{"compound": "tetragonal barium yttrium silver oxide (Ba2YAgO4)", "space_group": "P4/mmm", "system": "P = 20 GPa", "method": "hybrid DFT (HSE06)", "mean atomic volume [A^3/atom]": 16.9}
{"compound": "hexagonal intermetallic NbAuIn", "space_group": "P6_3/mmc", "method": "HISS", "mean atomic volume [A^3/atom]": 18.5}
{"compound": "Ba2Zr2O5", "space_group": "P4/mmm", "method": "DFT-PBEsol", "mean atomic volume [A^3/atom]": 15.9}
{"compound": "tetragonal barium zinc fluoride (Ba2ZnF6)", "space_group": "I4/mmm", "system": "under biaxial strain of -1% in the (110) plane", "method": "AM05", "mean atomic volume [A^3/atom]": 14.7}
{"compound": "rhombohedral lanthanum lead tin oxide (La2PbSnO6)", "space_group": "R3", "method": "DFT (r2SCAN)", "mean atomic volume [A^3/atom]": 16.2}
{"compound": "orthorhombic Al3P2Sb", "space_group": "Immm", "method": "DFT (LDA)", "mean atomic volume [A^3/atom]": 18.1}
{"compound": "orthorhombic POI3", "space_group": "Pmn2_1", "method": "rev-vdW-DF2", "mean atomic volume [A^3/atom]": 36.5}
{"compound": "tetragonal intermetallic WCo3Al2", "space_group": "P4/mmm", "method": "TM", "mean atomic volume [A^3/atom]": 11.7}
{"compound": "rhombohedral intermetallic Mo3Ru2Cu3", "space_group": "R32", "method": "MACE-MPA-0 (machine-learned potential)", "mean atomic volume [A^3/atom]": 14.1}
{"compound": "rhombohedral calcium zirconium nitride (CaZrN2)", "space_group": "R-3m", "method": "DFT-PBEsol", "mean atomic volume [A^3/atom]": 13.0}
{"compound": "TaV2CrN4", "space_group": "R3m", "method": "DFT (r2SCAN)", "mean atomic volume [A^3/atom]": 9.5}
{"compound": "cubic intermetallic WGa12", "space_group": "Im-3", "method": "SevenNet-l3i5 (machine-learned potential)", "mean atomic volume [A^3/atom]": 17.9}
{"compound": "orthorhombic LiAgCu4Ga2S8", "space_group": "Amm2", "system": "under biaxial strain of -1% in the (010) plane", "method": "DFT-PBEsol", "mean atomic volume [A^3/atom]": 18.3}
{"compound": "orthorhombic MnAsSiO", "space_group": "Pmma", "method": "DFT-PBEsol", "remark": "not the ground state", "mean atomic volume [A^3/atom]": 13.6}
{"compound": "orthorhombic AgS2TaO7", "space_group": "Cmcm", "system": "under biaxial strain of -0.8% in the (100) plane", "method": "PET-OMat-S+D3(BJ) (machine-learned potential)", "mean atomic volume [A^3/atom]": 13.8}
{"compound": "tetragonal Zn4GeTeSe4", "space_group": "I4/m", "method": "N12", "mean atomic volume [A^3/atom]": 19.8}
{"compound": "rhombohedral magnesium lead mercury selenide (Mg2PbHg4Se7)", "space_group": "R3m", "method": "SG4", "mean atomic volume [A^3/atom]": 29.3}
{"compound": "CGeSi", "space_group": "P-3m1", "method": "GFN1-xTB (tight binding)", "mean atomic volume [A^3/atom]": 17.0}
{"compound": "TaAlSi", "space_group": "P21/m", "system": "-0.75% biaxial strain in the (010) plane", "method": "DFT-PBEsol", "mean atomic volume [A^3/atom]": 15.2}
{"compound": "tetragonal strontium titanium antimonide (SrTiSb)", "space_group": "I4/mmm", "method": "DFT-PBEsol", "mean atomic volume [A^3/atom]": 26.7}
{"compound": "orthorhombic barium copper tin sulfide (BaCu2SnS4)", "space_group": "I222", "system": "P = 4 GPa", "method": "DFT (r2SCAN)", "mean atomic volume [A^3/atom]": 22.0}
{"compound": "Ca2NiAu3Ga4", "space_group": "P-4m2", "system": "+2.4% biaxial strain in the (100) plane", "method": "DFT-PBEsol", "mean atomic volume [A^3/atom]": 19.2}
{"compound": "orthorhombic Ge4SPoTe2", "space_group": "Fmm2", "system": "under biaxial strain of +1.6% in the (001) plane", "method": "PET-MAD-S 1.6 (machine-learned potential)", "mean atomic volume [A^3/atom]": 27.8}
{"compound": "tetragonal Ti2Ag2CoCuAl2", "space_group": "P-4m2", "method": "DFT (LDA)", "mean atomic volume [A^3/atom]": 14.0}
{"compound": "triclinic CaZrSiGeO7", "space_group": "P1", "system": "under biaxial strain of -0.8% in the (001) plane", "method": "rigid-ion Morse (force field)", "mean atomic volume [A^3/atom]": 13.0}
{"compound": "orthorhombic intermetallic Ni3Ag3Ga2", "space_group": "Pmmm", "method": "r2SCAN+rVV10", "mean atomic volume [A^3/atom]": 13.6}
{"compound": "cubic intermetallic Au3Sn", "space_group": "Fm-3m", "method": "DFT (LDA)", "mean atomic volume [A^3/atom]": 18.4}
{"compound": "AsCl5", "space_group": "C2/m", "system": "at 0.5 GPa", "method": "PET-OMAD-S+D3(BJ) (machine-learned potential)", "mean atomic volume [A^3/atom]": 24.0}
{"compound": "Cs2VF2I4", "space_group": "I4/mmm", "method": "BEEF-vdW", "mean atomic volume [A^3/atom]": 42.9}
{"compound": "tetragonal praseodymium nickel silicide (PrNiSi)", "space_group": "P4/nmm", "method": "DFT-PBEsol", "mean atomic volume [A^3/atom]": 17.9}
{"compound": "tetragonal intermetallic Rh5Zn4Al", "space_group": "P4/mmm", "method": "DFT-PBEsol", "mean atomic volume [A^3/atom]": 13.1}
{"compound": "cubic In3GeN", "space_group": "Pm-3m", "system": "P = 12 GPa", "method": "DFT-PBEsol", "mean atomic volume [A^3/atom]": 17.7}